formula	space group	case	method	remark	result
amorphous Ga-Zn oxide (Ga:Zn = 5:1)	-	O atom (of a hydroxyl; neighbours Ga at 1.91 Å (which has 4 O), Zn at 1.98 Å (4 O), Zn at 2.24 Å (5 O); H at 1.005 Å; 1.01 Å from the defect) at an O vacancy holding two H (charge +2; as one H on metal and a hydroxyl; the missing O was bonded to 3 Ga; nearest metals Ga at 1.8 Å, Ga at 1.8 Å, Ga at 2.5 Å, Ga at 3.3 Å and Ga at 3.4 Å)	HSE06 on r2SCAN geometries	such values missed their lab check; a learned potential made the glass	¹⁷O quadrupole coupling C_Q (eQV_zz/h) -3.41 MHz; asymmetry parameter η of the electric field gradient tensor 0.84
ordered Hf₀.₅Zr₀.₅O₂	Pc	H–Mg complex (Hᵢ–Mg_Hf), overall spin moment 1 μB when the defect charge is -2, 0 μB when it is -3	DD-r2SCAN	one charge is never the lowest (negative U); the pair isn't bound at some charges	(2-/3-) level relative to the valence band maximum 3.62 eV; (2-/3-) level's depth below the conduction band minimum 2.71 eV
As_2O≡Ga• centre near the interface of Al₂O₃ on cation-terminated In₀.₅Ga₀.₅As(001)	-	0.5 Å into the In0.5Ga0.5As from interface 1, the upper cation-terminated (001) face of In0.5Ga0.5As against Al2O3, total charge 0, reaction: among the atoms of Ga• + NH3, a step that breaks N-H and forms Ga-H and Al-O	r2SCAN+rVV10	one path at one site in one model; not checked against measurements	initial-state energy, E_IS, with the lone neutral dangling bond and NH₃ in the gas phase as the energy zero -0.78 eV
gallium antimonide (GaSb)	-	Ga antisite on the Sb site (Ga_Sb), overall spin moment 1 μB when the defect charge is -1, 0 μB when it is -2	HISS + one-dimensional multiphonon theory with HSE06 coupling	other routes probably dominate; such values missed their lab check badly, and real capture can be far faster	σ_n(T = 300 K) for direct multiphonon capture of an electron at a defect of charge -1 9.3e-22 cm²